DFT results

- K<sub>3</sub>YLu<sub>2</sub>Te<sub>6</sub> [C2/m, No. 12]: r2SCAN+rVV10 formation energy per atom -1.61 eV per atom
- Sc<sub>2</sub>InAl<sub>3</sub>N<sub>6</sub> [Pm, No. 6]: r2SCAN meta-GGA formation energy per atom -1.31 eV per atom